- LaNiSi in I41md, (100)-oriented surface, 10.5 Å film: RPBE density of states within about 0.2 eV of the Fermi level 0.774 states/eV per atom
- wakefieldite (yttrium orthovanadate), (100)-oriented surface, 10.7 Å film: optB86b-vdW ionization potential 7.4 eV
- GaAlSb2 in Pmc21: GGA-PBEsol longitudinal speed of sound in a polycrystal 4.350 km/s, transverse speed of sound in a polycrystal 2.458 km/s, elastic Debye temperature 265.2 K
- CoNiAl in P3m1, neutral Ni monovacancy (V(Ni)), 27-atom cell: GGA-PBEsol density of states within about 0.4 eV of the Fermi level 1.025 states/eV per atom, spin polarisation near the Fermi level -34.14 %, largest spin moment on one atom 1.215 μB
- Ge2STe in Cm, (010) surface, 8.1 Å film: revPBE electron affinity 3.8 eV
- monoclinic InGaO3, (100)-oriented surface, 6.5 Å film: MACE-MPA-0 (machine-learned potential) surface energy 0.4 J/m²
- Bi2OS2 in P4/nmm, atomically thin sheet, 1 layer: optB88-vdW electron affinity 4.3 eV
- WMoSSe3 in Pmn21: PBE+D3(BJ) bulk modulus 58 GPa